[rev-vdW-DF2] InGa2P3 (space group I-4m2), -3.6% uniaxial strain along [100], other dimensions held: conduction-band effective mass = 0.08 m0
[vdW-DF-C09] Ge2N2O (space group Cmc2_1): conduction-band effective mass = 0.32 m0
[DFT (PBEsol)] Y2InGaO6 (space group P-6m2), -2% uniaxial strain along [1-100]: conduction-band effective mass = 0.37 m0
[DFT-LDA] SnGeSiS6 (space group Cc), at 3 GPa: conduction-band effective mass = 0.39 m0